formula; space group; method; result; experiment
CsK2IrH6; Fm-3m; r2SCAN meta-GGA; "density-of-states mass of conduction electrons 2.1 m₀; CB effective density of states at 300 K 7.8e+19 cm⁻³; gap to the next-higher conduction band 0.20 eV; effective mass of a hole (m*_h) 27 m₀; hole density-of-states effective mass 46 m₀; effective density of states in the valence band at 300 K 7.8e+21 cm⁻³"; -
rhombohedral PbTa2V2O11; R-3m; r2SCAN meta-GGA; "density-of-states mass of conduction electrons 2.4 m₀; CB effective density of states at 300 K 9.2e+19 cm⁻³; gap to the next-higher conduction band 0.00 eV; effective mass of a hole (m*_h) 2.4 m₀; hole density-of-states effective mass 3.6 m₀; effective density of states in the valence band at 300 K 1.7e+20 cm⁻³"; -
hexagonal zinc(II) selenide; P63mc; r2SCAN meta-GGA; "density-of-states mass of conduction electrons 0.13 m₀; CB effective density of states at 300 K 1.2e+18 cm⁻³; gap to the next-higher conduction band 0.59 eV; effective mass of a hole (m*_h) 1.0 m₀; hole density-of-states effective mass 1.7 m₀; effective density of states in the valence band at 300 K 5.4e+19 cm⁻³"; ZnSe (zincblende, F-43m): hole mass = 0.6 m_e (300 K)
K2PbF6; P-3m1; r2SCAN meta-GGA; "density-of-states mass of conduction electrons 0.97 m₀; CB effective density of states at 300 K 2.4e+19 cm⁻³; effective mass of a hole (m*_h) 6.6 m₀; hole density-of-states effective mass 22 m₀; effective density of states in the valence band at 300 K 2.6e+21 cm⁻³; VB1–VB2 splitting 0.00 eV"; -
orthorhombic LiNiIrO4; Imma; r2SCAN+U; "density-of-states mass of conduction electrons 0.94 m₀; CB effective density of states at 300 K 2.3e+19 cm⁻³; energy difference from the first conduction band to the next with the same spin 0.09 eV; opposite-spin CB edge relative to the overall CB minimum 2.52 eV; effective mass of a hole (m*_h) 1.6 m₀; hole density-of-states effective mass 1.4 m₀"; -
trigonal BaMnSnF6; P3; r2SCAN+U; "density-of-states mass of conduction electrons 1.8 m₀; CB effective density of states at 300 K 6e+19 cm⁻³; energy difference from the first conduction band to the next with the same spin 0.44 eV; effective mass of a hole (m*_h) 29 m₀; hole density-of-states effective mass 22 m₀; effective density of states in the valence band at 300 K 2.7e+21 cm⁻³"; -
trigonal NaLaMgH6; P3; r2SCAN meta-GGA; "density-of-states mass of conduction electrons 4.9 m₀; CB effective density of states at 300 K 2.8e+20 cm⁻³; gap to the next-higher conduction band 0.30 eV; effective mass of a hole (m*_h) 0.93 m₀; hole density-of-states effective mass 3.5 m₀; effective density of states in the valence band at 300 K 1.7e+20 cm⁻³"; -
tetragonal Rb3Ta2NCl10; I4/mmm; r2SCAN+rVV10; "density-of-states mass of conduction electrons 2.5 m₀; CB effective density of states at 300 K 1e+20 cm⁻³; gap to the next-higher conduction band 0.01 eV; effective mass of a hole (m*_h) 3.3 m₀; hole density-of-states effective mass 9.4 m₀; effective density of states in the valence band at 300 K 7.2e+20 cm⁻³"; -
trigonal KTa(PO4)2; P-3; r2SCAN meta-GGA; "density-of-states mass of conduction electrons 11 m₀; CB effective density of states at 300 K 9.7e+20 cm⁻³; gap to the next-higher conduction band 0.06 eV; effective mass of a hole (m*_h) 5.6 m₀; hole density-of-states effective mass 12 m₀; effective density of states in the valence band at 300 K 1e+21 cm⁻³"; -
monoclinic Na3USn2Te6; C2/m; r2SCAN+rVV10; "density-of-states mass of conduction electrons 5.0 m₀; CB effective density of states at 300 K 2.8e+20 cm⁻³; energy difference from the first conduction band to the next with the same spin 0.01 eV; effective mass of a hole (m*_h) 0.83 m₀; hole density-of-states effective mass 1.7 m₀; effective density of states in the valence band at 300 K 5.6e+19 cm⁻³"; -
C10H8Cl3N3OS; P-1; r2SCAN+rVV10; "density-of-states mass of conduction electrons 5.1 m₀; CB effective density of states at 300 K 2.9e+20 cm⁻³; gap to the next-higher conduction band 0.09 eV; effective mass of a hole (m*_h) 7.0 m₀; hole density-of-states effective mass 7.9 m₀; effective density of states in the valence band at 300 K 5.5e+20 cm⁻³"; -
triclinic Sr8Ga16S31; P1; r2SCAN meta-GGA; "density-of-states mass of conduction electrons 4.0 m₀; CB effective density of states at 300 K 2e+20 cm⁻³; gap to the next-higher conduction band 0.32 eV; effective mass of a hole (m*_h) 8.1 m₀; hole density-of-states effective mass 7.2 m₀; effective density of states in the valence band at 300 K 4.9e+20 cm⁻³"; -
triclinic Rb4CoO4; P-1; r2SCAN+U; "density-of-states mass of conduction electrons 17 m₀; CB effective density of states at 300 K 1.8e+21 cm⁻³; energy difference from the first conduction band to the next with the same spin 0.00 eV; effective mass of a hole (m*_h) 36 m₀; hole density-of-states effective mass 13 m₀; effective density of states in the valence band at 300 K 1.1e+21 cm⁻³"; -
monoclinic KUCl4; C2/c; r2SCAN+U; "density-of-states mass of conduction electrons 2.9 m₀; CB effective density of states at 300 K 1.2e+20 cm⁻³; energy difference from the first conduction band to the next with the same spin 1.32 eV; opposite-spin CB edge relative to the overall CB minimum 1.12 eV; effective mass of a hole (m*_h) 0.47 m₀; hole density-of-states effective mass 2.2 m₀"; -
orthorhombic GeOF2; Pnna; r2SCAN+rVV10; "density-of-states mass of conduction electrons 0.62 m₀; CB effective density of states at 300 K 1.2e+19 cm⁻³; gap to the next-higher conduction band 0.61 eV; effective mass of a hole (m*_h) 9.7 m₀; hole density-of-states effective mass 18 m₀; effective density of states in the valence band at 300 K 1.9e+21 cm⁻³"; -
Li4MnRhO6; C2; r2SCAN+U; "density-of-states mass of conduction electrons 5.3 m₀; CB effective density of states at 300 K 3.1e+20 cm⁻³; energy difference from the first conduction band to the next with the same spin 1.62 eV; effective mass of a hole (m*_h) 3.5 m₀; hole density-of-states effective mass 3.2 m₀; effective density of states in the valence band at 300 K 1.5e+20 cm⁻³"; -